Compound; Case; Functional; Remark; Result
model SiOCH: methylated a-SiO₂, 2.8 Si-CH₃ nm⁻², 1.4 OH nm⁻²; "tris(acetylacetonato)ruthenium adsorbed on a full inhibitor layer of bis(dimethylamino)dimethylsilane (bound by SiMe2(NMe2)2 + H* → SiC4H12N* + C2H7N; 0.7 per nm²), 1.45 nm² supercell"; transition-state theory on rev-vdW-DF2//r2SCAN+rVV10; "not checked against measurements; crowded by its periodic images; one patch of a glass that a learned potential made; the slab may have a lower form; with estimated vibrations"; "Arrhenius desorption activation energy of the intact molecule at 250 °C 0.84 eV; log10[k_des,mol (s⁻¹)] at 150 °C 9.3; log10[k_des,mol (s⁻¹)] at 250 °C 11.2; log10[k_des,mol (s⁻¹)] at 350 °C 12.5"
amorphous Si₃N₄, surface groups: 4.3 NH₂/nm² + 4.3 NH/nm²; "H2O adsorbed on a full inhibitor layer of methanesulfonic acid (bound by MeSO3H + NH2* → CH3SO3* + NH3; 3.4 per nm²), 1.16 nm² supercell"; transition-state theory on r2SCAN+rVV10; "this method missed its lab check on layers' densities and losses; one patch of a glass that a learned potential made; the slab has a lower form"; "Arrhenius desorption activation energy of the intact molecule at 250 °C 0.51 eV; log10 of the prefactor of molecular desorption in s⁻¹ at 250 °C 15.6; log10[k_des,mol (s⁻¹)] at 150 °C 9.5; log10[k_des,mol (s⁻¹)] at 250 °C 10.7; log10[k_des,mol (s⁻¹)] at 350 °C 11.5; log10[k_des,mol (s⁻¹)] at 450 °C 12.0"